{"formula": "monoclinic intermetallic Hf₂Nb₇", "sg": "C2/m", "xc": "r²SCAN", "volume [Å³ per atom]": 18.9}